formula; symmetry; case; expt.; theory; remark; result
Hf4GaC2Se; P-6m2; neutral C vacancy, 32-atom cell; -; r2SCAN; -; DOS within ~0.4 eV of E_F 0.311 states/eV per atom
Li6CuB4O10; P1; neutral oxygen vacancy (site 9 of 10), vs. pure elements, 42 atoms/cell; -; r2SCAN; doubtful: it includes the strain energy of another functional's geometry; E_f 5.66 eV
BaTe; Pm-3m; bromine incorporated on the tellurium sublattice, 1/16 substitution; -; HSE06; -; "calculated largest energy gap near the Fermi level 1.464 eV; calculated energy separation between the highest filled and lowest empty states 0.000 eV"
LiMgCl2Br; P21/m; (001) surface, 9.0 Å film; -; AM05; -; calculated VBM–CBM gap 4.88 eV
SiSe2; P2_1/c; niobium incorporated on the silicon sublattice (site 2 of 2), 1/8 substitution; -; rev-vdW-DF2; -; "total spin magnetic moment of the cell 1 μB; highest spin magnetic moment among all atomic sites 0.655 μB"
Fe2Pt2Cu3Ni3; Pm; -; -; EAM (force field); -; volume per atom 12.0 Å³/atom
HfZr2Zn3; P4/mmm; (110) facet, film 9.3 angstroms in thickness; -; r2SCAN; -; surface energy per unit area 1.88 J m⁻²
Mg4NiCu; P4/mcc; -; -; M11-L; -; DOS within ~0.4 eV of E_F 0.384 states/eV per atom
MnAl2; Cmcm; zinc incorporated on the aluminum sublattice (next to 6 Al and 6 Mn), 1/24 substitution; -; HSE06; not the ground state; "DOS within ~0.4 eV of E_F 0.378 states/eV per atom; spin polarization near E_F -16.63 %; total spin magnetic moment of the cell 43.26 μB; highest spin magnetic moment among all atomic sites 4.012 μB"
Cr3B2; P4/mbm; (101) facet, film 5.1 angstroms in thickness; bulk Cr3B2 (phase not stated): band gap = 0 eV (metallic, no gap); LDA; -; calculated VBM–CBM gap 0.00 eV
MgRh3In2; P4/mmm; thallium incorporated on the indium sublattice, 1/8 substitution; -; MACE-MPA-0 (machine-learned potential); -; substitution energy E_sub 1.15 eV
Hf3VO8; C2/m; neutral oxygen vacancy (site 1 of 3), simulation box of 36 atoms; -; r2SCAN; -; "average outward movement of the atoms coordinating the defect site 0.212 angstrom; largest atomic shift in the host crystal 0.278 angstrom"